Computed values

Calculations on the reaction Ru(chd)(CO)3 → RuC9H8O3(NH2)* (in which the surface's Si-N bond parts, with what it took from the surface in brackets; Ru(chd)(CO)3 = tricarbonyl(1,3-cyclohexadiene)ruthenium) at a full inhibitor layer of butanal (bound by butanal → C4H8O*; 0.9 per nm²) on a-Si3N4 with 4.3 NH2/nm² and 4.3 NH/nm² (in-plane cell area 1.16 nm², pressure of the gas 10 Pa) with transition-state theory on ωB97M-V//r2SCAN+rVV10 (remark: not checked against measurements; its edge-sharing tetrahedra may be unusually reactive; one patch of a glass that a learned potential made; the slab has a lower form; with estimated vibrations) yield a lg(k/s⁻¹) for the reaction starting from the adsorbed state, 250 °C of -4.1.

Calculations on substitutional Cr (Cr_Ge) in Ge with r2SCAN with HSE06 band edges (remark: an unsure finite-size correction; this method missed its lab check on levels) yield a ZPL energy for electron capture by the 0 charge state of 0.41 eV.

With r2SCAN molecular dynamics, we obtain for one impact of a neutral 50 eV Ar atom on Si(100)-2×1 fully covered by Cl-Si-Si-Cl dimers (incident at 55° from the normal, on a line that passes 1.76 Å from Cl 1.9 Å above the top and 0.50 Å from Cl 1.9 Å above the top, slab at 0 K, depths below the host's highest atom, negative above it) (remark: one trajectory, not a mean) a projectile depth at 26.6 fs of -3.17 Å, a projectile depth at 31.1 fs of -2.95 Å, a projectile depth at 37.6 fs of -2.76 Å, a projectile depth at 66.6 fs of -3.75 Å, a projectile depth at 99.3 fs of -5.07 Å and a projectile depth at 121.6 fs of -5.97 Å.

With transition-state theory on RPBE//r2SCAN+rVV10, we obtain for the reaction Cl* + H* → HCl(g) (recombinative desorption) at neighbouring atoms of two dimers in one row (Si-Cl and Sn-H) on otherwise hydrogen-terminated Si(001) 2x1 surface (periodic surface cell, 2.36 nm²) (remark: r2SCAN+rVV10 missed its lab check on barriers; the products lie above the transition state; the saddle may be that of another motion) a log10 of the rate constant in s⁻¹ at 400 °C of 0.0, a log10 of the rate constant in s⁻¹ at 600 °C of 3.3, a log10 of the rate constant in s⁻¹ at 800 °C of 5.4 and a log10 of the rate constant in s⁻¹ at 1000 °C of 6.9.

Calculations on gaseous BBr2 (name: boron dibromide) with ωB97M-V//ωB97X-D3(BJ) yield an energy change of the cation on relaxation from the neutral geometry of -1.36 eV and a change in anion energy upon geometry optimization from the neutral structure of -0.73 eV.

With r2SCAN+rVV10, we obtain for an La_Hf + V_O complex at the (100)-plane 180° domain wall in Pca2₁ orthorhombic HfO2 (wall conserving the tetragonal pattern and polar-layer registry, q = +1 complex involving a 3-coordinate O site, at (0.5, 0, 0.5) and (0.25, -0.25, 0.75) in the paraelectric parent cell, one per 51 Å² of wall) (remark: the defect changes its form as the wall passes) a minimum bond length at La in the domain where the defect is lowest in energy of 2.18 Å and a Bader partial charge of the lanthanum atom in its preferred domain of 2.11 e.

Calculations on solid Zr(C14H14)Cl2 (C14H14 has SMILES c1c[cH-]c(C2CCC2c2ccc[cH-]2)c1) (molecular crystal, space group P21/c, 4 formula units per primitive cell) with r2SCAN+rVV10//rev-vdW-DF2 (remark: the same calculation in rev-vdW-DF2 missed its lab check on differences between like compounds) yield an electronic energy change on sublimation (no vibrational terms) of 130.9 kJ/mol and a ΔH_sub(298 K) estimated as ΔE_static − 2RT of 126.0 kJ/mol.

With PBE0-D3(BJ)//ωB97X-D3(BJ), we obtain for the gas-phase dissociative ionization e⁻ + SiEtF2 → SiF2 + C2H5⁺ + 2 e⁻ (remark: not checked against measurements) a minimum energy thermochemically required for the reaction at 0 K of 9.91 eV.

With r2SCAN+rVV10 with HSE06 band edges, we obtain for substitutional As on the S site (As_S) in wurtzite CdS (P6_3mc, no. 186) (each chemical potential set to the energy per atom of the pure element) (remark: not checked against measurements) a formation energy (E_F = E_g/2) of 2.52 eV and a defect charge state q (E_F at midgap) of -1 e.

With GGA-PBEsol, we obtain for oxygen-deficient Sc-doped rutile TiO2 (2 Ti-site Sc and 1 O vacancy in 8 f.u.) (coherent epitaxial (101) film on IrO2, most stable of the arrangements tested, P1 structure) (remark: not checked against measurements) a calculated E_g of 2.33 eV.

Calculations on absorbed moisture (a single H2O, molecular or as two -OH groups) in amorphous indium-gallium-zinc oxide with a metal atom ratio of 2:1:1 (at a site beside a void where it rests at charge 0 as two hydroxyls, with O bonded to Zn at 1.97 Å, Zn at 2.04 Å, Ga at 2.08 Å, and O bonded to Zn at 2.01 Å, In at 2.23 Å, In at 2.35 Å, Fermi level at the conduction band minimum, against water vapour) with HSE06 (relaxed in HSE06) (remark: a learned potential made the glass; not checked against measurements, and a related check on crystals missed; without dispersion; one site in one model; includes a lasting rearrangement of the glass) yield a formation energy in charge state 0 of -0.71 eV.

Calculations on the reaction SiH2(NEt2)2 → SiH(NEt2)2* + H* (SiH2(NEt2)2 = bis(diethylamino)silane) at a full inhibitor layer of (dimethylamino)trimethylsilane (bound by SiMe3(NMe2) → SiC5H14N* + ½ H2; 2.0 per nm²) on clean W(110) surface (simulation cell cross-section 1.48 nm²) with r2SCAN+rVV10 (remark: the inhibitors move aside, over an unknown barrier) yield a d(Si–H) of the reacting pair at the TS of 2.11 Å, a d(Si–W) of the reacting pair at the TS of 2.52 Å and a d(H–W) of the reacting pair at the TS of 1.78 Å.

Calculations on an O atom (neighbours Ga at 1.90 Å (which has 4 O), Ga at 1.90 Å (4 O), Ga at 1.95 Å (3 O); 2.99 Å from the defect) at an O vacancy (charge +1; the missing O was bonded to 2 Ga and 1 Zn; nearest metals Ga at 1.5 Å, Zn at 2.3 Å, Ga at 2.4 Å, Ga at 3.0 Å and Ga at 3.1 Å) in amorphous gallium-zinc oxide (2:1 Ga:Zn) with LAK on r2SCAN geometries (remark: a learned potential made the glass; this form is never the stable one in HSE06) yield a l = 0 component of the spin population in the atom's PAW augmentation sphere of 0.008 electrons and a p-orbital spin population in the atom's PAW sphere of 0.053 electrons.

Calculations on the reaction Mo(NH3)* → Mo* + NH3* on Mo/N-terminated β-Mo2N(001) with optB88-vdW//rev-vdW-DF2 (remark: the same calculation in rev-vdW-DF2 missed its lab check) yield a forward activation barrier from the adsorbed reactant of 0.75 eV.

With ωB97X-D3(BJ), we obtain for the pre-reaction complex of the gas-phase ligand exchange MoCl4 + Si2H6 → MoHCl3 + SiH3SiH2Cl (multiplicity = 3) a distance between the Mo and Cl atoms whose bond is broken in the reaction of 2.25 Å, a Mo–Cl Mayer BO (bond cleaved in the reaction) of 1.06, a distance between the Si and H atoms whose bond is broken in the reaction of 1.51 Å, a Si–H Mayer BO (bond cleaved in the reaction) of 0.68, a Mo–H distance (bond formed in the reaction) of 1.99 Å and a Mayer bond order of the new Mo–H bond made by the reaction of 0.24.

Calculations on the band of the symmetric C-H stretch of CH3 bonded to N (one mode per cell) at the reacting site after the step N-H* + Hf(NEtMe)4 → N-Hf(NEtMe)3* + HNEtMe on AlN(10-10) with 1 ML NH2 atop surface Al and 1 ML H atop surface N (one per site) (supercell cross-section 0.9 nm²) with r2SCAN+rVV10 (remark: noisy force constants; the product may have lower forms) yield a harmonic vibrational frequency of 2904 cm^-1, a 0→1 transition wavenumber (Morse oscillator estimate) of 2773 cm^-1 and a harmonic wavenumber with deuterium substituted for hydrogen of 2091 cm^-1.

With harmonic transition-state theory on r2SCAN+rVV10//rev-vdW-DF2, we obtain for the elementary step TaBr2(ads) + H(ads) → TaBr(ads) + HBr(ads) on the Al-terminated (110) surface of Al3Ta (remark: the same calculation in rev-vdW-DF2 missed its lab check on barriers) a log10 of the forward rate constant in site⁻¹ s⁻¹ at 200 °C and unit coverages of -6.1, a log10 of the forward rate constant in site⁻¹ s⁻¹ at 300 °C and unit coverages of -2.7, a log10 of the forward rate constant in site⁻¹ s⁻¹ at 400 °C and unit coverages of -0.2 and a log₁₀(k_−1/s⁻¹), reverse step, per site with θ = 1 for each reacting adsorbate, T = 300 °C of 12.4.

With LAK on r2SCAN geometries, we obtain for a Zn atom (bonded to 4 O; 3.66 Å from the defect) at an O vacancy holding one H (charge +1; as H on metal; the missing O was bonded to 2 Ga and 2 Zn; nearest metals Zn at 1.7 Å, Ga at 1.7 Å, Ga at 2.3 Å, Zn at 2.6 Å and Zn at 3.6 Å) in a-InGaZnO4 (remark: such values missed their lab check; a learned potential made the glass) a QCC C_Q for Zn-67 of 20.9 MHz.

With rev-vdW-DF2//r2SCAN+rVV10, we obtain for HfI4 adsorbed on a full inhibitor layer of pyridine (bound by pyridine → C5H4N* + ½ H2; 4.7 per nm²), less one molecule per cell, on bare Cu(111) (1.48 nm² cell) (remark: not checked against measurements; the inhibitors move aside, over an unknown barrier) a ΔE_ads for the molecularly adsorbed state (negative = stable) of -1.13 eV.

Calculations on the gas-phase dissociation SiCl3(NCO) → SiCl3 + NCO with ωB97M-V//ωB97X-D3(BJ) (remark: not checked against measurements) yield a 0 K bond dissociation energy of 5.11 eV.

With ωB97X-D3(BJ), we obtain for gaseous TaBr2 (name: tantalum dibromide) (remark: a ground state's spin is unsure) a harmonic wavenumber of normal mode 1 of 4 in order of increasing frequency of 16 cm^-1, a harmonic wavenumber of normal mode 2 of 4 in order of increasing frequency of 17 cm^-1, a harmonic wavenumber of normal mode 3 of 4 in order of increasing frequency of 238 cm^-1 and a harmonic wavenumber of normal mode 4 of 4 in order of increasing frequency of 293 cm^-1.

With PBE0-D3(BJ)//ωB97X-D3(BJ), we obtain for the CCl + F⁻ channel of DEA to gaseous CFCl (remark: not checked against measurements) a minimum energy thermochemically required for the reaction at 0 K of 1.67 eV.

Calculations on the reaction H2* → 2 H* on Mo(321) precovered with 7.2 C per nm² (1.11 nm² cell) with r2SCAN+rVV10//rev-vdW-DF2 (remark: not checked against measurements; the surface itself rearranges) yield a reaction energy with each species adsorbed separately of -0.92 eV.

With LC-ωPBE-D3(BJ)/SMD//B3LYP-D4, we obtain for Si–Si bond cleavage in the silicon cluster model SiH(SiH3)2-SiH3 by aqueous HO2⁻ with the O–O bond left intact (1 M etchant, 3 more waters treated explicitly, associative channel) (remark: this method missed its lab check) a Gibbs free energy barrier at 25 °C (largest rise from the reactants or any preceding minimum) of 101.5 kJ/mol and a log10 of the reaction rate per bond in 1/s from the Eyring equation at 25 °C with 1 M etchant of -5.0.